Simulation summary

formula & space group & system & theory & total energy per atom referenced to zero strain [meV/atom] & half-trace of the in-plane stress tensor (compression negative) [GPa] \\
\hline
VS & Pnma & -2.4% biaxial strain in the (010) plane, other dimensions held & CHGNet 0.3.0 (machine-learned potential) & 20.30 & -11.05 \\